Simulation summary

α-cristobalite SiO2(101) with 4.9 single silanols per nm², reaction La-O-H* + AlMe3 → La-O-AlMe2* + CH4 (next cycle's ligand exchange; following O-H* + LaCp3 → O-La(C5H5)2* + CpH and then O-La(C5H5)2* + H2O → O-La(C5H5)(OH)* + CpH and then O-La(C5H5)(OH)* + H2O → O-La(OH)2* + CpH; the grafted La is bonded to two O and two OH of the surface), 1.63 nm² cell; HSE06-D3(BJ)//r²SCAN+rVV10 (remark: r2SCAN+rVV10 missed its lab check on barriers; the starting surface has a lower form); reaction barrier with respect to the adsorbed initial state: 1.15 eV; relative energy of the TS (separated reactants = 0): -0.83 eV; reverse energy barrier from the product state before desorption: 1.16 eV
NH2/NH-terminated β-Si3N4(0001) (6.0 and 6.0 nm⁻², respectively), etch step (*N)2SiF2 + HF(g) + HF(g) → (*N)SiF3 + *NH + HF(g) (HF breaking the Si-N back bond, with a second HF as the proton's relay; once the site has reacted with 1 HF; the site also has a dative bond to *NH2), simulation cell with a 1.50 nm² cross-section parallel to the surface; HSE06-D3(BJ)//r²SCAN+rVV10 (remark: r2SCAN+rVV10 missed its lab check on barriers; a barrierless path may exist; a higher saddle may lie on the way; a lower path may exist; the saddle covers only a later part of the step); energy barrier from the adsorbed state: 1.29 eV; transition-state energy vs. reactants at infinite separation: -0.27 eV